Calculated properties

V2WO6 [P42/mnm] by r2SCAN+U (remark: without LO-TO splitting) → highest phonon wavenumber at q = 0 (without LO–TO splitting) 843 1/cm
MgZnIn4Ge2N8 [Pc] by r2SCANh (remark: without LO-TO splitting) → highest phonon wavenumber at q = 0 (without LO–TO splitting) 747 1/cm
CaFe2O4-type Gd2BaO4 by r²SCAN (remark: without LO-TO splitting) → highest phonon wavenumber at q = 0 (without LO–TO splitting) 562 1/cm
triclinic ordered Mg0.25Cd0.75SiP2 [P1] by HSEsol (remark: without LO-TO splitting) → highest phonon wavenumber at q = 0 (without LO–TO splitting) 511 1/cm